| Crystal | Symmetry | System | Method | Remark | Lattice thermal conductivity at 200 K [W/(m K)] | Lattice thermal conductivity at 400 K [W/(m K)] | Lattice thermal conductivity at 600 K [W/(m K)] |
|---|---|---|---|---|---|---|---|
| 3C-SiC | F-43m | Sc on C's site, charge +1, Sc relaxed off the site, like an interstitial beside a vacancy, no free-carrier scattering, 1e20 defects/cm³ | r2SCAN + T-matrix and Boltzmann transport | this method missed its lab check on dopants that give free carriers; the defect's scattering is probably a little low; may not be converged in the phonon mesh | 288 | 154 | 111 |